Compound; Space group; System; Functional; Remark; Result
Sr2BiTaO6; #25; -; rev-vdW-DF2; doubtful; average electron effective mass 3.01 m_e
Fe13Pt3; #123; at the lattice parameters of Fe13Co3; AM05; -; "mean density of states in a window of roughly ±0.4 eV centred on EF 1.023 states/eV per atom; spin polarization near EF -17.42 %; largest local spin magnetic moment μ_spin 2.438 Bohr magnetons"
Ba2NbTiO6; #123; under +2.25% shear between [100] and [001]; PBEsol; without LO-TO splitting; highest Γ-point phonon frequency 670 cm⁻¹
CdHg5Te6; #1; -; r²SCAN; -; volume 33 Å³ per atom
In3P2As; #164; -; r²SCAN+D3(BJ); -; mean density of states in a window of roughly ±0.2 eV centred on EF 0.449 states/eV per atom
HfZrRe2Si2; #38; -; optB86b-vdW; -; volume 16 Å³ per atom
14H-SiC; P3m1; +1.5% biaxial strain in the (10-10) plane; PBE; -; ⟨σ∥⟩ (tension positive) 7.605 GPa
GaSe; -; 2D sheet; vdW-DF-cx; -; IP 5.8 eV
YSbS3; -; sheet; PBEsol; -; CBM depth below vacuum 4.4 eV
YBr3; #12; -; MACE-MPA-0+D3(BJ) (machine-learned potential); -; volume 35 Å³ per atom
Ga2PSb; #166; at the lattice parameters of In2PSb; SCAN; doubtful; "DOS(EF) 0.525 states/eV per atom; ⟨vF⟩ 9.868 10⁵ m/s"
PtP2; P-3m1; -; optB86b-vdW; -; mean density of states in a window of roughly ±0.4 eV centred on EF 0.379 states/eV per atom
InGaAl2Sb4; Pm; -; PBE; -; volume 32 Å³ per atom
Mo2FeB2; P4/mbm; +2% uniaxial strain along [100]; SCAN; -; "mean density of states in a window of roughly ±0.2 eV centred on EF 0.462 states/eV per atom; spin polarization near EF 3.01 %; largest local spin magnetic moment μ_spin 2.085 Bohr magnetons"
Be4I5Br3; #1; -; r²SCAN+D3(BJ); -; "lattice constant a 6.921 Å; lattice parameter b 6.945 Å; c lattice constant 8.334 Å; mass per unit volume 3.932 g/cm3; ⟨dNN⟩ 2.287 Å; minimum first-shell coordination distance d_min of Be 2.192 Å"
GeSiO4; #173; at a pressure of 12 GPa; PBE; -; (V − V0)/V0 -16.88 %